Simulation summary

La2PdGa7 (space group #115) / r2SCAN / nearest neighbours (Ga–Ga): 2.50 Å / nearest neighbours (Pd–Ga): 2.55 Å / nearest neighbours (La–Ga): 3.32 Å
CuCrHfS4 (space group #74) / r2SCAN / magnetic moment: 0.00 μB per atom
SrAc2S4 (space group I-42d) / r2SCAN+rVV10 / volume: 26.0 Å³ per atom
RbKBiO3 (space group C2/c) / r2SCAN / formation energy: -1.34 eV per atom
Rb4KTl3I8 (space group #166) / r2SCAN+rVV10 / formation energy: -1.32 eV per atom
V2Pd8As (space group #71) / r2SCAN / electrons per atom (filled shells, V 3d): 3.6 / band centre from the Fermi level (filled shells, V 3d): -1.94 eV / electrons per atom (filled shells, Pd 4d): 9.3 / band centre from the Fermi level (filled shells, Pd 4d): -3.26 eV / electrons per atom (filled shells, As 4s): 1.5 / band centre from the Fermi level (filled shells, As 4s): -12.57 eV
TlCu4S3 (space group P4/mmm) / r2SCAN / states at the Fermi level: 0.45 per eV per atom
ScCu4Zn4 (space group #139) / r2SCAN / states at the Fermi level: 0.35 per eV per atom
ScZrTaO6 (space group #102) / r2SCAN / gap slope with pressure: 16.4 meV/GPa / calculated gap slope with log volume: -3.46 eV / calculated least direct gap slope with log volume: -2.31 eV / hydrostatic bulk modulus: 211 GPa
cubic cadmium peroxide (space group #205) / r2SCAN / electrons per atom (filled shells, Cd 4d): 10 / band centre from the valence band top (filled shells, Cd 4d): -7.47 eV / electrons per atom (filled shells, O 2p): 4.6 / band centre from the valence band top (filled shells, O 2p): -4.03 eV
NaLi2CuF6 (space group #146) / r2SCAN / volume: 10.6 Å³ per atom
Rb3Tl3CrBr8 (space group C2/m) / r2SCAN+U+rVV10 / mean Bader charge (Rb): 0.84 e / mean Bader charge (Tl): 0.68 e / mean Bader charge (Cr): 1.30 e / mean Bader charge (Br): -0.73 e
full-Heusler Cu2MnSn / r2SCAN / states at the Fermi level: 0.25 per eV per atom
Li7USe6 (space group #146) / r2SCAN shifted to the HSE06 gap / refractive index at long wavelengths: 2.31 / electronic permittivity: 5.33 / refractive index at 589 nm: 2.56 / birefringence at long wavelengths: 0.064 / birefringence at 589 nm: 0.103 / onset of direct absorption at 1 per μm: 2.56 eV
LaY15Sc4 (space group P4/mmm) / r2SCAN / mean Bader basin volume (La): 37.4 Å³ / mean Bader basin volume (Y): 30.6 Å³ / mean Bader basin volume (Sc): 34.7 Å³
Rb2TeI4Br2 (space group #12) / HSE06 / calculated band gap: 2.04 eV